According to SevenNet-l3i5 (machine-learned potential), TiMo2SiC4 in P3m1 (remark: doubtful: it relaxed to a cell whose proportions differ from the given one's by over 8%) has an elastic constant C44 of 47.32 GPa, a Poisson's ratio (Hill average) of 0.407, a longitudinal speed of sound in a polycrystal of 7.216 km/s, a transverse speed of sound in a polycrystal of 2.860 km/s and an elastic Debye temperature of 418.6 K.
At the SevenNet-l3i5 (machine-learned potential) level, the Sr-Zr-Pd compound SrZrPd2 in P4/mmm shows an elastic constant C44 of 9.99 GPa, a Poisson's ratio (Hill average) of 0.391, a longitudinal speed of sound in a polycrystal of 3.585 km/s, a transverse speed of sound in a polycrystal of 1.517 km/s and an elastic Debye temperature of 181.2 K.
According to SevenNet-l3i5+D3(BJ) (machine-learned potential), silver cadmium indium sulfide (AgCd2InS4) in I-42m has an elastic constant C44 of 19.59 GPa, a Poisson's ratio (Hill average) of 0.395, a longitudinal speed of sound in a polycrystal of 4.004 km/s, a transverse speed of sound in a polycrystal of 1.671 km/s and an elastic Debye temperature of 193.1 K.
At the PET-MAD-S 1.6 (machine-learned potential) level, B3PAsSb in P3m1 shows an elastic constant C44 of 98.89 GPa, a Poisson's ratio (Hill average) of 0.179, a Vickers hardness (empirical estimate) of 16.63 GPa, a longitudinal speed of sound in a polycrystal of 7.504 km/s, a transverse speed of sound in a polycrystal of 4.693 km/s and an elastic Debye temperature of 632.7 K.
According to SevenNet-0+D3(BJ) (machine-learned potential), rubidium gold fluoride (Rb2AuF) in R-3m has an elastic constant C44 of 14.43 GPa, a Poisson's ratio (Hill average) of 0.315, a longitudinal speed of sound in a polycrystal of 2.622 km/s, a transverse speed of sound in a polycrystal of 1.363 km/s and an elastic Debye temperature of 143.6 K.
At the PBEsol level, rhodium nickel indium boride (Rh2NiInB) in P4/mmm shows an elastic constant C44 of 66.02 GPa, a Drude plasma energy (mean over directions) of 1.667 eV, a Drude plasma energy (in the basal plane) of 1.762 eV, a Drude plasma energy (along c) of 1.458 eV, a resistivity times mean free path, ρλ (mean over directions) of 65.94 10⁻¹⁶ Ω m² and a resistivity times mean free path, ρλ (in the basal plane) of 59.11 10⁻¹⁶ Ω m².
At the PET-OMat-S (machine-learned potential) level, the Hf-Ni-Al compound HfNiAl5 in P4/mmm shows an elastic constant C44 of 56.15 GPa, a Poisson's ratio (Hill average) of 0.262, a longitudinal speed of sound in a polycrystal of 5.877 km/s, a transverse speed of sound in a polycrystal of 3.336 km/s and an elastic Debye temperature of 436.2 K.
According to PET-MAD-S 1.6 (machine-learned potential), the Ti-Ru compound Ti4Ru in I4/m has an elastic constant C44 of 60.15 GPa, a Poisson's ratio (Hill average) of 0.307, a longitudinal speed of sound in a polycrystal of 5.917 km/s, a transverse speed of sound in a polycrystal of 3.124 km/s and an elastic Debye temperature of 410.1 K.
At the MACE-MPA-0 (machine-learned potential) level, RuCo2Ni2 in R-3m shows an elastic constant C44 of 101.4 GPa, a Poisson's ratio (Hill average) of 0.283, a longitudinal speed of sound in a polycrystal of 6.233 km/s, a transverse speed of sound in a polycrystal of 3.429 km/s and an elastic Debye temperature of 500.0 K.
According to MACE-MPA-0 (machine-learned potential), magnesium scandium oxide (MgSc2O) in R-3m has an elastic constant C44 of 36.79 GPa, a Poisson's ratio (Hill average) of 0.244, a longitudinal speed of sound in a polycrystal of 6.797 km/s, a transverse speed of sound in a polycrystal of 3.953 km/s and an elastic Debye temperature of 506.0 K.
According to SevenNet-l3i5 (machine-learned potential), Ti2N2O in I4/mmm has an elastic constant C44 of 22.14 GPa, a Poisson's ratio (Hill average) of 0.420, a longitudinal speed of sound in a polycrystal of 8.265 km/s, a transverse speed of sound in a polycrystal of 3.064 km/s and an elastic Debye temperature of 425.8 K.
At the MACE-MPA-0+D3(BJ) (machine-learned potential) level, lanthanum scandium copper oxide (LaScCu2O4) in P-3m1 shows an elastic constant C44 of 15.98 GPa, a Poisson's ratio (Hill average) of 0.382, a longitudinal speed of sound in a polycrystal of 5.597 km/s, a transverse speed of sound in a polycrystal of 2.444 km/s and an elastic Debye temperature of 329.9 K.
At the PBEsol level, B2 ScCu in Pm-3m shows an elastic constant C44 of 53.00 GPa, a Poisson's ratio (Hill average) of 0.307, a longitudinal speed of sound in a polycrystal of 5.348 km/s, a transverse speed of sound in a polycrystal of 2.822 km/s and an elastic Debye temperature of 368.4 K.
According to MACE-MPA-0 (machine-learned potential), Ba2Sr2P2O in I4/mmm has an elastic constant C44 of 21.76 GPa, a Poisson's ratio (Hill average) of 0.247, a longitudinal speed of sound in a polycrystal of 4.492 km/s, a transverse speed of sound in a polycrystal of 2.603 km/s and an elastic Debye temperature of 280.8 K.
According to PET-OMat-S (machine-learned potential), In2Ga5P3Sb4 in R3m has an elastic constant C44 of 26.66 GPa, a Poisson's ratio (Hill average) of 0.253, a Vickers hardness (empirical estimate) of 4.532 GPa, a longitudinal speed of sound in a polycrystal of 4.272 km/s, a transverse speed of sound in a polycrystal of 2.455 km/s and an elastic Debye temperature of 268.7 K.
According to PET-OMAD-S (machine-learned potential), zirconium telluride (ZrTe) in P4/nmm (remark: doubtful: it relaxed to a cell whose proportions differ from the given one's by over 8%) has an elastic constant C44 of 14.25 GPa, a Poisson's ratio (Hill average) of 0.177, a longitudinal speed of sound in a polycrystal of 3.279 km/s, a transverse speed of sound in a polycrystal of 2.055 km/s and an elastic Debye temperature of 228.1 K.